Simulation summary

- largely disordered VZr gate on amorphous Al2O3, with 7 interfacial O atoms per nm²: r2SCAN with HSE06 band edges (remark: a learned potential made the glass; doubtful) Schottky barrier Φ_p 4.718 eV
- substitutional Si on the Ga site at the Pt(110)/β-Ga2O3(100) interface, 0.94×10¹⁴ per cm²: DFT-r2SCAN (remark: an idealized interface; this method failed its lab check on Si and Ge) segregation energy from bulk β-Ga2O3 -0.69 eV, ΔSBH for electrons (doped − undoped) -0.28 eV
- LuS (100) [Fm-3m] contact on Lu2WO6 (100) [P2/c]: r2SCAN+rVV10 with HSE06 band edges (remark: this method failed a lab check: a barrier's change between two metals on one substrate) Schottky barrier Φ_n 0.42 eV, Schottky barrier Φ_p 4.32 eV
- HfO2 (111) [Fm-3m] (distorted by relaxation) deposited on Co (0001) [P63/mmc]: r2SCAN+rVV10 (remark: an idealized interface; this method failed its lab check) ion-clamped inverse interfacial capacitance C_i⁻¹ -0.6 m²/F, EOT adder in the frozen-ion approximation -0.2 angstrom
- Zr3Y gate on amorphous Al2O3: r2SCAN with HSE06 band edges (remark: a learned potential made the glass; doubtful) Schottky barrier Φ_p 4.771 eV
- Mg (0001) on HfC (001): r2SCAN+rVV10 interfacial cleavage energy 1.64 J m-2, work of adhesion W_ad (at most 2γ_metal) 1.33 J m-2, angle of contact 0 degrees, interface distance d_int 2.37 angstrom
- P-3m1 Nd2O3(01-11) on Pca21 ZrO2(100): r2SCAN+rVV10 work of separation (WoS) 1.70 J m-2, minimum interfacial distance 2.04 angstrom, interface dipole -1.18 eV
- Sr2Ru3O10 (10-1) [C2/m] deposited on Co2FeAl (100) [Fm-3m]: r2SCAN+rVV10 work of separation (WoS) 4.40 J m-2, minimum interfacial distance 1.76 angstrom, work function difference (Sr2Ru3O10 minus Co2FeAl) 1.26 eV
- NbIr (101) [P4/mmm] deposited on MoP (0001) [P-6m2]: r2SCAN+rVV10 work of separation (WoS) 5.24 J m-2, minimum interfacial distance 2.58 angstrom, work function difference (NbIr minus MoP) 0.25 eV
- CoSn2 (110) [I4/mcm] deposited on BAs (110) [F-43m]: r2SCAN+rVV10 minimum interfacial distance 2.14 angstrom, interface dipole -0.66 eV
- Nb3Au (100) [Pm-3n] deposited on ZrSi (010) [Cmcm]: r2SCAN+rVV10 work of separation (WoS) 4.04 J m-2, minimum interfacial distance 2.48 angstrom, work function difference (Nb3Au minus ZrSi) -0.05 eV
- amorphous Ta0.5Y0.5O1.45N0.36/4H-SiC: r2SCAN with hybrid band edges (remark: a learned potential made the glass) ΔE_v (barrier for holes) 1.499 eV
- Si(001)/CoSi2(001) heterointerface having a half plane of Co atoms, with Al atoms occupying Si sites, 1.69×10¹⁴ per cm²: DFT-r2SCAN (remark: the contact is strongly strained; an idealized interface; this method failed its lab check) energy change on moving the impurity from the main interface site to a substitutional site in the silicon interior 1.17 eV, ΔE (substituting for Si in Si atomic layer 7, with respect to the main interfacial site) 1.13 eV, energy for Si-site substitution in the third atomic layer of Si with respect to the main interfacial site 0.91 eV, energy with respect to the main interfacial site when replacing Si in the first atomic layer of silicon 0.39 eV, E(Si site, 2nd CoSi2 atomic layer) − E(main interface site) 0.00 eV, site energy when replacing silicon in the interior of CoSi2, with the main interface site taken as zero 0.21 eV
- ScPd3 (110) [Pm-3m] contact on BaTiO3 (11-20) [R3m]: r2SCAN+rVV10 with HSE06 band edges (remark: this method failed a lab check: a barrier's change between two metals on one substrate) Schottky barrier Φ_n 0.25 eV, Schottky barrier Φ_p 3.42 eV
- La3TaO7 (100) [Cmcm] on a SrTiN2 (001) [P4/nmm] substrate: r2SCAN+rVV10 with HSE06 band edges valence band lineup (La3TaO7 measured from SrTiN2) -1.84 eV, conduction band lineup (La3TaO7 measured from SrTiN2) 1.17 eV
- IrSn2 contact to Si (110): r2SCAN with HSE06 band edges (remark: this method failed its lab check) Schottky barrier Φ_n 0.63 eV, Schottky barrier Φ_p 0.49 eV